Computed values

Crystal, Functional, Remark, Result
the reaction Mo(CO)(NO)* → Mo(CO)* + NO* on Mo(110), harmonic transition-state theory on rev-vdW-DF2, this method missed its lab check on barriers; the saddle has no imaginary mode on a rigid slab; an earlier saddle may be higher, "log10 of the forward rate constant in s⁻¹ (200 °C) 4.7; log10 of the forward rate constant in s⁻¹ (300 °C) 6.1; log10 of the forward rate constant in s⁻¹ (400 °C) 7.0; log10 of the backward rate constant in s⁻¹ (300 °C, per site at unit coverages) 10.1"
CHOH(ads) → HCO(ads) + H(ads) on the Ru(10-15) surface, harmonic transition-state theory on optB88-vdW//rev-vdW-DF2, the same calculation in rev-vdW-DF2 missed its lab check on barriers, "log10 of the forward rate constant in s⁻¹ (200 °C) 7.6; log10 of the forward rate constant in s⁻¹ (300 °C) 8.5; log10 of the forward rate constant in s⁻¹ (400 °C) 9.1; log10 of the backward rate constant in s⁻¹ (300 °C, per site at unit coverages) 1.0"
"surface reaction CCHCHCHC(ads) → CHCHCHC(ads) + C(ads) on Ru/Si-terminated, CsCl-structured RuSi(110)", harmonic transition-state theory on optB88-vdW//rev-vdW-DF2, the same calculation in rev-vdW-DF2 missed its lab check on barriers, "log10 of the forward rate constant in s⁻¹ (200 °C) -4.3; log10 of the forward rate constant in s⁻¹ (300 °C) -1.3; log10 of the forward rate constant in s⁻¹ (400 °C) 0.8; log10 of the backward rate constant in s⁻¹ (300 °C, per site at unit coverages) 5.4"
RuO2(ads) → RuO(ads) + O(ads) on Al-terminated RuAl(100), harmonic transition-state theory on rev-vdW-DF2, "this method missed its lab check on barriers; an earlier saddle may be higher; only an estimate, as no saddle converged", "log10 of the forward rate constant in s⁻¹ (200 °C) 6.6; log10 of the forward rate constant in s⁻¹ (300 °C) 7.6; log10 of the forward rate constant in s⁻¹ (400 °C) 8.3; log10 of the backward rate constant in s⁻¹ (300 °C, per site at unit coverages) 8.0; log10 of the reaction probability per collision from the gas (300 °C) 0.0"
"loss of one F atom from adsorbed TiH(NH)F to the N/Ti-terminated TiN(100) surface, leaving TiH(NH)* and F*", harmonic transition-state theory on RPBE//rev-vdW-DF2, -, "log10 of the forward rate constant in s⁻¹ (200 °C) -6.5; log10 of the forward rate constant in s⁻¹ (300 °C) -3.1; log10 of the forward rate constant in s⁻¹ (400 °C) -0.8; log10 of the backward rate constant in s⁻¹ (300 °C, per site at unit coverages) 6.8"
surface reaction MoI4(ads) + SiCl3(ads) → MoI3(ads) + SiCl3I(ads) on Si-terminated Mo3Si(110), harmonic transition-state theory on optB88-vdW//rev-vdW-DF2, the same calculation in rev-vdW-DF2 missed its lab check on barriers, "log10 of the forward rate constant in s⁻¹ (200 °C, per site at unit coverages) 5.4; log10 of the forward rate constant in s⁻¹ (300 °C, per site at unit coverages) 6.7; log10 of the forward rate constant in s⁻¹ (400 °C, per site at unit coverages) 7.6"
surface reaction BH(ads) → B(ads) + H(ads) on Ir(211), harmonic transition-state theory on optB88-vdW//rev-vdW-DF2, the same calculation in rev-vdW-DF2 missed its lab check on barriers; the saddle is mainly another motion than the bond's breaking, "log10 of the forward rate constant in s⁻¹ (200 °C) 10.5; log10 of the forward rate constant in s⁻¹ (300 °C) 10.9; log10 of the forward rate constant in s⁻¹ (400 °C) 11.3; log10 of the backward rate constant in s⁻¹ (300 °C, per site at unit coverages) 7.6"
the reaction CH3CHCH* → CH2CHCH* + H* on Si-terminated tetragonal MoSi2(112), harmonic transition-state theory on RPBE//rev-vdW-DF2, -, "log10 of the forward rate constant in s⁻¹ (200 °C) 2.3; log10 of the forward rate constant in s⁻¹ (300 °C) 3.9; log10 of the forward rate constant in s⁻¹ (400 °C) 5.1; log10 of the backward rate constant in s⁻¹ (300 °C, per site at unit coverages) 5.7"
NH3* + F* -> NH2* + HF* on W (110), harmonic transition-state theory on rev-vdW-DF2, this method missed its lab check on barriers; a lower minimum lies just before the saddle, "log10 of the forward rate constant in s⁻¹ (200 °C, per site at unit coverages) 2.0; log10 of the forward rate constant in s⁻¹ (300 °C, per site at unit coverages) 3.7; log10 of the forward rate constant in s⁻¹ (400 °C, per site at unit coverages) 4.9"
HCN(ads) → CN(ads) + H(ads) on the Ni(111) surface, harmonic transition-state theory on optB88-vdW//rev-vdW-DF2, the same calculation in rev-vdW-DF2 missed its lab check on barriers, "log10 of the forward rate constant in s⁻¹ (200 °C) 3.6; log10 of the forward rate constant in s⁻¹ (300 °C) 5.5; log10 of the forward rate constant in s⁻¹ (400 °C) 6.8; log10 of the backward rate constant in s⁻¹ (300 °C, per site at unit coverages) 5.0; log10 of the reaction probability per collision from the gas (300 °C) 0.0"
decomposition of surface-bound AlH(CH3)2 to surface-bound AlH(CH3) and CH3 on aluminum-terminated Al3Ta(110), harmonic transition-state theory on RPBE//rev-vdW-DF2, -, "log10 of the forward rate constant in s⁻¹ (200 °C) 8.2; log10 of the forward rate constant in s⁻¹ (300 °C) 9.1; log10 of the forward rate constant in s⁻¹ (400 °C) 9.7; log10 of the backward rate constant in s⁻¹ (300 °C, per site at unit coverages) 8.9; log10 of the reaction probability per collision from the gas (300 °C) -1.0"
reaction Ti(N(CH3)2)Cl* → TiCl* + N(CH3)2* on Si-terminated C49-TiSi2(021) (axes a < c < b), harmonic transition-state theory on rev-vdW-DF2, this method missed its lab check on barriers, "log10 of the forward rate constant in s⁻¹ (200 °C) 10.2; log10 of the forward rate constant in s⁻¹ (300 °C) 10.7; log10 of the forward rate constant in s⁻¹ (400 °C) 11.1; log10 of the backward rate constant in s⁻¹ (300 °C, per site at unit coverages) 9.0"